Calculations on the reaction chain-C6* → 2 CCC* on Al-terminated θ-CuAl2(001) (chain-C6: a chain of bare carbon atoms) with harmonic transition-state theory on optB88-vdW//rev-vdW-DF2 (remark: the same calculation in rev-vdW-DF2 missed its lab check on barriers; a much lower path may exist) yield a base-10 logarithm of the forward reaction rate constant in s⁻¹ at 200 °C of -3.9, a base-10 logarithm of the forward reaction rate constant in s⁻¹ at 300 °C of -1.1 and a base-10 logarithm of the forward reaction rate constant in s⁻¹ at 400 °C of 0.9.

Calculations on the reaction Co(Cp)* → Co* + (Cp)* on Si-terminated CoSi2(111) precovered with 16.1 Si per nm² (periodic surface cell of 1.12 square nanometres) with harmonic transition-state theory on r²SCAN+rVV10//rev-vdW-DF2 (remark: the same calculation in rev-vdW-DF2 missed its lab check on clean surfaces' barriers) yield a base-10 logarithm of the forward reaction rate constant in s⁻¹ at 200 °C of -7.1, a base-10 logarithm of the forward reaction rate constant in s⁻¹ at 300 °C of -3.6, a base-10 logarithm of the forward reaction rate constant in s⁻¹ at 400 °C of -1.2 and a log10(k_rev/s⁻¹) at 300 °C, per site at unit coverages of 8.1.

With harmonic transition-state theory on r²SCAN+rVV10//rev-vdW-DF2, we obtain for bond scission in adsorbed HN(CH3)2 yielding N(CH3)2* + H* on the Si/Ti-terminated (131) plane of the C54 polymorph of TiSi2 (Miller indices for a < b < c) (remark: the same calculation in rev-vdW-DF2 missed its lab check on barriers) a base-10 logarithm of the forward reaction rate constant in s⁻¹ at 200 °C of 4.4, a base-10 logarithm of the forward reaction rate constant in s⁻¹ at 300 °C of 5.9, a base-10 logarithm of the forward reaction rate constant in s⁻¹ at 400 °C of 7.0, a log10(k_rev/s⁻¹) at 300 °C, per site at unit coverages of 6.9 and a log10 of the reaction probability per gas-surface collision at 300 °C of 0.0.

With harmonic transition-state theory on RPBE//rev-vdW-DF2, we obtain for NCCN* dissociation to CCN* + N* at the (10-15) surface of ruthenium a base-10 logarithm of the forward reaction rate constant in s⁻¹ at 200 °C of 4.4, a base-10 logarithm of the forward reaction rate constant in s⁻¹ at 300 °C of 6.0, a base-10 logarithm of the forward reaction rate constant in s⁻¹ at 400 °C of 7.2 and a log10(k_rev/s⁻¹) at 300 °C, per site at unit coverages of -6.9.